Task: estimate the ωB97M-V without VV10//ωB97X-D3(BJ) result for gaseous GaMe2(NC4H8) (name: dimethyl(pyrrolidino)gallium) (remark: not checked against measurements).
Answer: mean electronic polarisability at zero frequency 16.4 Å³